Formula & Symmetry & Case & Functional & Remark & Result \\
\hline
beta-Ba$_{2}$TiO$_{4}$ & - & Ga$_{\mathrm{Ti}}$, 1 in every 4 substituted & TM & - & net spin moment of the cell 1 μB; largest spin moment on one atom 0.540 μB \\
orthorhombic LaTaO$_{4}$ & - & Co$_{\mathrm{Ta}}$, 1 in every 4 substituted & r2SCAN+rVV10 & - & net spin moment of the cell 2 μB; largest spin moment on one atom 1.350 μB \\
TaP & No. 109 & Mn$_{\mathrm{Ta}}$, 25% Mn doping & LAK & doubtful: the moment doesn't fit the electron count, so bands are partly filled on this k-mesh & net spin moment of the cell 2.582 μB; largest spin moment on one atom 3.590 μB \\
wurtzite ZnTe & No. 186 & Ta$_{\mathrm{Zn}}$, 1 in every 18 substituted & LDA & doubtful: the moment doesn't fit the electron count, so bands are partly filled on this k-mesh & net spin moment of the cell 2.75 μB; largest spin moment on one atom 1.812 μB \\
InGaSeTe & No. 186 & Zn$_{\mathrm{In}}$, 1 in every 8 substituted & r2SCAN+rVV10 & doubtful: the moment doesn't fit the electron count, so bands are partly filled on this k-mesh & net spin moment of the cell 0.556 μB; largest spin moment on one atom 0.034 μB \\
MgMnC$_{2}$O$_{6}$ & No. 148 & Cu$_{\mathrm{Mn}}$, 1 in every 4 substituted & PBEsol+SOC & doubtful: the moment doesn't fit the electron count, so bands are partly filled on this k-mesh & net spin moment of the cell 14.66 μB; largest spin moment on one atom 4.415 μB; largest orbital moment on one atom, in size 0.004 μB \\
AmOCl & No. 129 & neutral V$_{\mathrm{Cl}}$, 24 atoms per supercell & GGA-PBEsol & - & net spin moment of the cell 49 μB; largest spin moment on one atom 5.445 μB \\
La$_{2}$BiO$_{5}$ & No. 5 & N$_{\mathrm{O}}$ (site 2 of 5), 1 in every 20 substituted & GGA-PBEsol & - & net spin moment of the cell 1 μB; largest spin moment on one atom 0.703 μB \\
Lu$_{2}$Te$_{3}$ & No. 148 & Zr$_{\mathrm{Lu}}$ (site 2 of 3), 1 in every 12 substituted & HSE06 & doubtful & net spin moment of the cell 0.500 μB; largest spin moment on one atom 0.279 μB \\
Ba2Cd2As3 & C2/m & neutral As vacancy (7-fold site), 42-atom cell & HSE06 & doubtful & net spin moment of the cell 1 μB \\
BaMnS$_{2}$O$_{8}$ & No. 148 & neutral Cu$_{\mathrm{i}}$, 36 atoms per supercell & r²SCAN & - & net spin moment of the cell 14 μB; largest spin moment on one atom 4.407 μB \\
Bi$_{2}$Ge$_{3}$O$_{9}$ & No. 176 & W$_{\mathrm{Bi}}$, 1 in every 4 substituted & r²SCAN & - & net spin moment of the cell 3 μB \\
Zr$_{2}$Ir$_{2}$CoNiAl$_{2}$ & No. 115 & neutral V$_{\mathrm{Co}}$, 32 atoms per supercell & GGA-PBEsol & doubtful & net spin moment of the cell 1.943 μB \\
GdBi$_{2}$O$_{4}$Cl & No. 123 & Sn$_{\mathrm{Bi}}$, -3% equibiaxial strain parallel to (001), Sn doping level 25% & r²SCAN & - & net spin moment of the cell 13 μB; largest spin moment on one atom 6.866 μB \\
In2Si2O7 & C2/m & Li substituting for Si, 1 in 6 & r²SCAN & - & net spin moment of the cell 3 μB; largest spin moment on one atom 0.736 μB \\
orthorhombic Ga2MnWO8 & Cmmm & neutral H interstitial (H_i), 24-atom supercell & r2SCAN+rVV10 & - & net spin moment of the cell 7 μB; largest spin moment on one atom 3.338 μB \\